Calculated properties

Crystal; Theory; Remark; Result
bilayer with HfSe2 on top of MoTe2; r2SCAN+rVV10; -; "interlayer binding energy 15.7 meV/Å²; interlayer distance 3.65 Å; interface dipole potential step 0.124 eV"
potassium in copper; r²SCAN; -; "dγ_SF/dc -4.89 mJ/m² per at.%; stacking fault energy at zero solute concentration 51.1 mJ/m²; volume change per dissolved impurity atom 16.7 Å3"
Fm-3m AgCl (110)/F-43m BAs (110); r2SCAN+rVV10; -; "ideal work of separation (W_sep) 0.938 J/m2; shortest film–substrate distance 1.88 Å; interfacial dipole energy 0.437 eV"
Pm-3m Ni3Si(110) on I4/mmm TiAl3(112), fit 2; r2SCAN+rVV10; -; "ideal work of separation (W_sep) 4.50 J/m2; shortest film–substrate distance 2.29 Å; contact potential across the interface -0.0726 eV"
Pnma YF3(010) on Fm-3m SnTe(100), fit 2; r2SCAN+rVV10; -; "ideal work of separation (W_sep) 0.278 J/m2; shortest film–substrate distance 3.14 Å; interfacial dipole energy 0.00795 eV"
HfN on Si(001); r2SCAN with HSE06 band edges; this method failed a lab check: a barrier's change between two nitrides or other such compounds on Si or Ge; "φBn 0.317 eV; φBp 0.802 eV"
amorphous CaSrO (Ca content 60%)–GaN interface; r2SCAN with hybrid band edges; a learned potential made the glass; valence band discontinuity ΔEv (positive if higher in GaN) 0.538 eV
Im-3m Na(110) on C2/m Al2O3(100); r2SCAN+rVV10; -; "shortest film–substrate distance 2.57 Å; interfacial dipole energy 0.654 eV"